Calculated properties

compound	space group	case	functional	result
triclinic MgGaAlSeSTe2	P1, No. 1	(010) in-plane biaxial strain of +1%	MACE-MPA-0 (machine-learned potential)	energy relative to the unstrained cell 1.141 meV/atom; mean in-plane stress, positive in tension 0.626 GPa
trigonal AlAsSiSe	P3m1, No. 156	+1% [11-20] uniaxial strain	LDA	energy relative to the unstrained cell 0.715 meV/atom; uniaxial stress, positive in tension 0.994 GPa